DFT results

Formula; Symmetry; Case; Functional; Remark; Result
double perovskite Ba2CdWO6; -; neutral vacancy on the O sublattice (V_O), periodic cell with 30 atoms; hybrid DFT (HSE06); -; "calculated largest energy gap near the Fermi level 1.796 eV; calculated highest occupied to lowest unoccupied eigenvalue gap 1.720 eV"
KNbO3; Amm2; Ru substituting for Nb, 1 in 8; DD-RSH-CAM; -; "calculated largest energy gap near the Fermi level 3.494 eV; calculated highest occupied to lowest unoccupied eigenvalue gap 3.494 eV; net spin magnetisation per cell 3 μ_B; maximum spin magnetic moment on a single atom 1.798 μ_B"
Ca4Al6O13; I-43m; C substituting for Al, 1 in 12; hybrid DFT (HSE06); -; "calculated largest energy gap near the Fermi level 5.286 eV; calculated highest occupied to lowest unoccupied eigenvalue gap 0.000 eV"
MnN2Cl2; #12; -; DD-RSH-CAM; not the ground state; "calculated largest energy gap near the Fermi level 8.189 eV; calculated highest occupied to lowest unoccupied eigenvalue gap 8.189 eV; maximum spin magnetic moment on a single atom 4.715 μ_B"